DFT results

formula & symmetry & system & functional & remark & electron effective mass [electron masses] \\
\hline
monoclinic Cd2SSe3TeZn3 & Pm & - & DFT (PBEsol) & - & 0.08 \\
Al4PAs3 & P3m1 & - & r2SCAN meta-GGA & - & 0.35 \\
rhombohedral AuNa2Rb3Sb2 & R-3m & - & r2SCAN meta-GGA & - & 0.20 \\
monoclinic Al2GaIn2N7Sc2 & Cm & - & BEEF-vdW & doubtful & 1.08 \\
rhombohedral Ag3CsRb2Sb2 & R-3m & - & DFT (PBEsol) & - & 0.29 \\
orthorhombic P2Sr2Zn & Ibam & - & r2SCAN meta-GGA & - & 0.61 \\
rhombohedral LiPo2Y & R-3m & - & TASK & - & 0.43 \\
monoclinic HfS4Se2Sn2 & C2/m & 2D sheet, 3 layers & rVV10 & - & 0.69 \\
monoclinic AgBaSbSe3 & P2_1/m & - & r2SCAN meta-GGA & - & 0.29 \\
monoclinic F8MgSb2 & C2/m & 2D sheet, 2 layers & rVV10 & doubtful & 3.31 \\
chalcostibite CuSbS2 & Pnma & - & HSE06 hybrid DFT & - & 0.37 \\
rhombohedral H2HfSe & R-3m & 2D sheet, 3 layers & HSE12s+SOC & - & 0.58 \\